Simulation summary

HSE06 ΔSCF on r2SCAN+rVV10 geometries gives a Si atom (in a molecule with no bond to the surface; bonded to O and 3 C) of intact adsorbed SiMe3(OMe) on amorphous SiO₂ with a surface OH density of 4.1 nm⁻² (at a coverage of 0.69/nm²) (remark: its lab check passed, but had no case like this; one small patch, and a learned potential made the glass; the surface is metastable, as it has a lower form) a Si 2p3/2 BE (vs. E_vac of the adsorbate-free surface, one-point calibration to experiment) of 106.13 eV and a Si 2p3/2 binding energy shift relative to the substrate peak of -2.78 eV. r2SCAN ΔSCF on r2SCAN+rVV10 geometries predicts that a surface Si atom (bonded to Cl and 2 Si, and to S of the adsorbate; 1.9 Å below the adsorbate-free surface's top heavy atom; one of 2 alike) beside adsorbed atomic S on Cl-terminated Si(100)-(2×1) (one Cl per dimer atom) (at a coverage of 0.85/nm²) (remark: its lab check passed, but had no case like this; a bond of the surface opens) has a Si 2p3/2 BE (vs. E_vac of the adsorbate-free surface, one-point calibration to experiment) of 106.23 eV, a Si 2p3/2 binding energy shift relative to the substrate peak of 1.31 eV, an initial-state contribution to the Si 2p3/2 core-level shift relative to the substrate peak of 0.91 eV and a final-state contribution to the Si 2p3/2 core-level shift relative to the substrate peak of 0.40 eV.